DFT results

compound & space group & case & method & remark & result \\
\hline
Sr$_2$CuSi$_2$O$_7$ & P$\bar{4}$2$_1$m & - & GGA-PBEsol & - & net magnetic moment μ 0.08 μ_B/atom \\
Ba$_3$Pd$_7$In$_2$ intermetallic & - & (100) surface slab, ca. 14 Å thick, in the ordered crystal's own setting, outermost In sites occupied by Al & HSE & - & theoretical band gap E$_g$ 0.00 eV \\
MgAg$_2$SiTe$_4$ & I$\bar{4}$2m & - & PET-OMAD-S (machine-learned potential) & - & softest optical mode frequency at q = 0 (negative if unstable) 33.78 1/cm \\
Ta$_4$GaGeC$_2$(11$\bar{2}$0) & P$\bar{6}$m2 & slab thickness = 4.7 Å & GGA-PBEsol & doubtful: the k-mesh, or the interpolation on it, may be too coarse & WF 4.08 eV \\
NbS$_2$F$_2$ & P$\bar{1}$ & - & PET-MAD-S 1.6+D3(BJ) (machine-learned potential) & - & incompressibility 45 GPa \\
Sb$_6$S$_2$Se$_2$Te$_5$ & P$\bar{1}$ & - & r2SCAN+D3(BJ) & doubtful & electronic DOS in a window of about ±0.4 eV centered on the Fermi energy 0.069 states/eV per atom \\
SnPO3F & P21/c & sheet, 1 layer & rVV10 & - & energy of cleavage 0.36 J/m² \\
filled skutterudite CaFe$_4$Sb$_{12}$ & - & substitutional As impurity at the Sb site, 1-in-24 replacement & PBEsol+DMFT & - & maximum PM-phase persistent d-shell moment 0.582 μ_B; max. instantaneous d moment 1.716 μ_B \\
TiTa$_2$Ru$_4$Al intermetallic & R$\bar{3}$m & - & rMS-RPBEl & - & electronic DOS in a window of about ±0.2 eV centered on the Fermi energy 0.414 states/eV per atom \\
ordered SrMg$_{0.5}$Zn$_{0.5}$ & - & (110) surface slab, ca. 14 Å thick, in the ordered crystal's own setting, outermost Zn sites occupied by Ag & r²SCAN & - & electronic DOS in a window of about ±0.2 eV centered on the Fermi energy 0.811 states/eV per atom \\
Hf3S2Se3Te & Cm & sheet, 1 layer & rVV10 & - & electron affinity (EA) 4.96 eV \\
ordered Ga$_{0.125}$Al$_{0.875}$N & Fmm2 & - & r²SCAN & - & theoretical largest E$_g$ near the Fermi energy 3.562 eV; theoretical energy separation between the highest filled and lowest empty states 3.562 eV \\